- CuIr4Ti5 [P4/mmm, No. 123]: DFT (r2SCAN) E_f -0.72 eV atom⁻¹
- C17H13AgClN3O4S [P-1, No. 2]: r2SCAN+rVV10 E_f -0.18 eV atom⁻¹
- C18H8O2S2 [P2_1/c, No. 14]: r2SCAN+rVV10 E_f -0.02 eV atom⁻¹
- AuO2Cl [C2/c, No. 15]: r2SCAN+rVV10 E_f -0.07 eV atom⁻¹
- Sc3O [R-3c, No. 167]: DFT (r2SCAN) E_f -1.57 eV atom⁻¹
- CuAg2Zn6 [Cmmm]: DFT (r2SCAN) E_f 0.01 eV atom⁻¹
- AlIr2TaSr [I-4m2, No. 119]: DFT (r2SCAN) E_f -0.67 eV atom⁻¹
- AlYGe2 [I4/mmm, No. 139]: DFT (r2SCAN) E_f -0.49 eV atom⁻¹